First-principles data

## GeBi2Te4, sheet
PBE results
lattice parameter a: 4.336 Å
average nearest-neighbour interatomic distance: 3.037 Å
thickness t measured between outermost atomic centres: 11.33 Å
minimum first-shell distance around Te: 2.856 Å
maximum first-shell bond length around tellurium: 3.330 Å

## SrMgOsO4 (space group I4mm)
PBEsol results
cell volume per atom: 12.5 Å³/atom

## monoclinic InGaO3 (space group C2/m), +1.6% biaxial strain in the (001) plane
HSE06@PBE results
computed lowest direct bandgap: 3.168 eV
measured: unstrained InGaO3 (β-Ga2O3 type, C2/m): band gap = 3.3 eV (approximate)

## CaAg (space group Cmcm)
TPSS results
computed E_g: 0.00 eV

## cubic MnAg (space group Pm-3m, no. 221)
PBEsol results
remark: not the ground state
K_0: 107 GPa

## PbSiGe2 (space group Pmm2)
MACE-MPA-0 (machine-learned potential) results
formation energy per atom: 0.22 eV/atom

## Ca4GaSb (space group R-3m)
PBEsol results
formation energy per atom: -0.58 eV/atom

## cubic KLaHfFeO6 (space group F-43m, no. 216)
PBE+U results
net magnetization: 0.40 Bohr magnetons per atom

## WMoS2Te2 (space group P-6m2), +4.5% biaxial strain in the (0001) plane, other dimensions held
PBE+D3(BJ) results
average nearest-neighbour interatomic distance: 2.603 Å
minimum first-shell distance around W: 2.723 Å
maximum first-shell bond length around tungsten: 2.723 Å

## Ga3TeS2, ultrathin sheet
PBEsol results
IP: 5.68 eV

## orthorhombic CsCrGeO4 (space group Pna2_1, no. 33)
PBE+U results
formation energy per atom: -2.07 eV/atom

## orthorhombic ScBa2Cu3O7 (space group Pmmm, no. 47), pressurized to 8 GPa
PBEsol results
cell volume per atom: 11.8 Å³/atom

## cubic RbOs2O6 (space group Fd-3m, no. 227), biaxial ε_∥ = +1%, (001) plane
WC results
D(E) averaged from about 0.4 eV below to about 0.4 eV above E_F: 0.599 states/eV per atom

## TlI (space group Fm-3m)
rev-vdW-DF2 results
K_0: 17 GPa
measured: TlI (Cmcm): bulk modulus = 17.1 GPa

## rhombohedral Cd2AlNbS6 (space group R3, no. 146)
revPBE results
remark: doubtful: it includes the strain energy of another functional's geometry
formation energy per atom: -0.69 eV/atom

## monoclinic Tl2Al5 (space group C2/m, no. 12)
PW91 results
D(E) averaged from about 0.2 eV below to about 0.2 eV above E_F: 0.379 states/eV per atom